We ran DFT (LDA) on zinc-blende GaN doped with 18.8% Zn on the cation sublattice and compensated by 6.25% vacancies on the N sublattice (unstressed, disorder represented by a single Ga39Zn9N45 quasirandom cell) (remark: not checked against measurements) and found that its energy above the wurtzite phase is 27.0 meV per formula unit.
When rock salt Ga0.75Sc0.25N with Gd on 4.17% of the cation sites (stress-free, one quasi-random Ga34Sc12Gd2N48 cell) is calculated with DFT-PBEsol (remark: the same calculation in r2SCAN+rVV10 missed its lab check), the energy above the wurtzite phase is 428.5 meV per formula unit.
When layered hexagonal phase of Zn0.67Mg0.33O with yttrium on 4.17% of the cation sites and a compensating cation-vacancy concentration of 2.08% of those sites, constrained to stay flat (unstressed, disorder represented by a single Zn29Mg16Y2O48 quasirandom cell) is calculated with DFT-r2SCAN (remark: not checked against measurements), the energy above the wurtzite phase is 29.4 meV per formula unit.
When zinc blende AlN with La on 16.7% of the cation sites (stress-free, one quasi-random Al40La8N48 cell) is calculated with r2SCAN+rVV10 (remark: not checked against measurements), the energy above the wurtzite phase is 143.6 meV per formula unit.
When Zn-doped rocksalt AlN with 12.5% cation substitution and charge-compensating vacancies on 4.17% of the nitrogen sites (unstressed, disorder represented by a single Al42Zn6N46 quasirandom cell) is calculated with DFT-PBEsol (remark: the same calculation in r2SCAN+rVV10 missed its lab check), the energy above the wurtzite phase is 250.0 meV per formula unit.
We ran DFT-PBEsol on rock salt-type Al0.75Sc0.25N:Y (8.33% of cations) (unstressed, disorder represented by a single Al32Sc12Y4N48 quasirandom cell) (remark: the same calculation in r2SCAN+rVV10 missed its lab check) and found that its energy above the wurtzite phase is 102.4 meV per formula unit.
We ran HSE06 on r2SCAN+rVV10 geometries on zinc blende AlN with In on 25% of the cation sites (stress-free, one quasi-random Al36In12N48 cell) (remark: not checked against measurements) and found that its energy above the wurtzite phase is -61.4 meV per formula unit.
When layer-ordered Sc-substituted AlN (layered hexagonal, no buckling allowed, 25 cation% Sc in total, all in alternate basal planes) (variable-cell relaxation to zero stress, Al36Sc12N48 supercell) is calculated with DFT (LDA) (remark: not checked against measurements), the energy above the wurtzite phase is 85.2 meV per formula unit.
We ran DFT-r2SCAN on zinc blende AlN with Y on 33.3% of the cation sites (stress-free, one quasi-random Al32Y16N48 cell) (remark: not checked against measurements) and found that its energy above the wurtzite phase is 98.7 meV per formula unit.
We ran DFT-r2SCAN on zincblende AlN with 16.7% In cation substitution (unstressed, disorder represented by a single Al40In8N48 quasirandom cell) (remark: not checked against measurements) and found that its energy above the wurtzite phase is -12.6 meV per formula unit.
When yttrium-doped AlN, hexagonal BN-like polymorph with planarity enforced, 50% cation-site doping (unstressed, disorder represented by a single Al24Y24N48 quasirandom cell) is calculated with DFT-PBEsol (remark: not checked against measurements), the energy above the wurtzite phase is 113.6 meV per formula unit.
When layered hexagonal (held flat) ZnO with Sr on 25% of the cation sites (stress-free, one quasi-random Zn36Sr12O48 cell) is calculated with DFT-PBEsol (remark: not checked against measurements), the energy above the wurtzite phase is 138.2 meV per formula unit.